Calculated properties

Compound  System  Method  Remark  E_th (thermochemical, 0 K) [eV]
gas-phase DEA reaction TaCl₃Br₂ + e⁻ → TaCl₂Br₂⁻ + Cl  -  CCSD(T)//ωB97X-D3(BJ)  not checked against measurements  1.58
gas-phase DEA reaction SF₅Br + e⁻ → SF₄Br⁻ + F  -  CCSD(T)//ωB97X-D3(BJ)  not checked against measurements  -0.49
gas-phase dissociative ionization e⁻ + Cu(nacnac)(CNMe) → Cu(CNMe)⁺ + nacnac + 2 e⁻  CNMe: methyl isocyanide, nacnac: N,N'-dimethyl-2,4-pentanediiminato  r2SCAN-D4//ωB97X-D3(BJ)  not checked against measurements  10.22
the gas-phase dissociative electron attachment e⁻ + MnCp(CO)2(OH2) → Mn(CO)2(OH2) + Cp⁻  -  ωB97M-V//ωB97X-D3(BJ)  not checked against measurements; the double hybrid and the other functionals disagree; spin-contaminated  2.04
the gas-phase dissociative electron attachment e⁻ + CrCp(CO)2(NO) → CrCp(CO)2 + NO⁻  -  r2SCAN-D4//ωB97X-D3(BJ)  not checked against measurements; the double hybrid and the other functionals disagree  2.97
gas-phase dissociative ionization e⁻ + MoO2Cl(NMe2) → MoO2Cl + NMe2⁺ (rearranged) + 2 e⁻  -  PBE0-D3(BJ)//ωB97X-D3(BJ)  not checked against measurements  9.50
gas-phase dissociative ionization e⁻ + NbF5(NHMe2) → NbF5⁺ + HNMe2 + 2 e⁻  -  ωB97M-V//ωB97X-D3(BJ)  not checked against measurements  14.61
gas-phase dissociative electron attachment e⁻ + CoCl2(OMe2) → CoCl(OMe2) + Cl⁻  -  CCSD(T)//ωB97X-D3(BJ)  not checked against measurements  0.29
gas-phase dissociative electron attachment e⁻ + NbPhCl4 → NbCl4 + Ph⁻  -  B2GP-PLYP-D3(BJ)//ωB97X-D3(BJ)  not checked against measurements  1.31
gas-phase dissociative ionization e⁻ + Se(tBu)2 → Se(tBu)⁺ + tBu + 2 e⁻  -  r2SCAN-D4//ωB97X-D3(BJ)  not checked against measurements  10.42
gas-phase dissociative electron attachment e⁻ + TeCl(OtBu) → TeCl⁻ + OtBu  -  r2SCAN-D4//ωB97X-D3(BJ)  not checked against measurements  -0.06
the gas-phase dissociative ionization e⁻ + MgCp(NCO) → Mg(NCO) + Cp⁺ + 2 e⁻  -  CCSD(T)//ωB97X-D3(BJ)  not checked against measurements  12.09
gas-phase dissociative ionization e⁻ + Mg(OiPr)2 → Mg(OiPr)⁺ (rearranged) + OiPr + 2 e⁻  -  PBE0-D3(BJ)//ωB97X-D3(BJ)  not checked against measurements  10.99
gas-phase ion-pair formation e⁻ + PH2(hmds) → PH2⁻ + hmds⁺ (rearranged) + e⁻  hmds: bis(trimethylsilyl)amido  PBE0-D3(BJ)//ωB97X-D3(BJ)  not checked against measurements  7.76
the gas-phase dissociative electron attachment e⁻ + Mn(SiH3)(CO)4 → Mn(SiH3)(CO)3⁻ + CO  -  PBE0-D3(BJ)//ωB97X-D3(BJ)  not checked against measurements; the double hybrid and the other functionals disagree; a ground state's spin is unsure  -0.50
gas-phase dissociative ionization e⁻ + Sn(Me-amd)2 → Sn(Me-amd) + Me-amd⁺ (rearranged) + 2 e⁻  Me-amd: N,N'-dimethylacetamidinato  r2SCAN-D4//ωB97X-D3(BJ)  not checked against measurements  11.17